DFT results

Crystal, Symmetry, Method, Resistivity ρ at 300 K [micro-ohm cm]
rhombohedral Th2CN, R-3m, r²SCAN, 26
ScHf, Pmma, r²SCAN, 72
hexagonal Pr10Sb3Te3, P-62m, r²SCAN, 42
rhombohedral Ca2Au6Ge3, R-3c, r²SCAN, 84
monoclinic Ti8C3N4, C2/m, r²SCAN, 22
monoclinic YMg9Ag3, C2/m, r²SCAN, 16
monoclinic Tb5BiTe5, C2/m, r²SCAN, 35
tetragonal ScCuGa5, P4/mmm, r²SCAN, 18